Compound; Symmetry; System; Method; Remark; Result
CaNi3Al2; P6/mmm; neutral Al-on-Ni antisite, 36-atom cell, from the pure elements; HSE06 hybrid DFT; doubtful: it includes the strain energy of another functional's geometry; ΔE_f 0.7 eV
ZrNiBi; F4̄3m; -; HSE06 hybrid DFT; -; D(E) averaged from about 0.4 eV below to about 0.4 eV above E_F 0.512 states/eV per atom
Y₃Pd₃ZnCd₂; Amm2; -; DFT (PBEsol); -; heat of formation -0.7 eV atom⁻¹
PtAgBi₂O₆; R3; -; DFT (PBEsol); doubtful: the average over energy may be far from the value at the Fermi level itself, and can even change the other way; D(E) averaged from about 0.4 eV below to about 0.4 eV above E_F 0.306 states/eV per atom